Simulation summary

optB88-vdW//rev-vdW-DF2 predicts that the reaction MoOCl4(g) + 2 SiCl4(g) + 7 H2(g) → MoSi2(s) + 12 HCl(g) + H2O(g) (remark: this method missed its lab check, putting depositions too far uphill) has a reaction energy from total electronic energies of 6.29 eV, a free energy of reaction, ΔGr, at 200 °C and a partial pressure of 1 bar for each gas of 4.11 eV, a free energy of reaction, ΔGr, at 300 °C and a partial pressure of 1 bar for each gas of 3.62 eV and a free energy of reaction, ΔGr, at 400 °C and a partial pressure of 1 bar for each gas of 3.13 eV.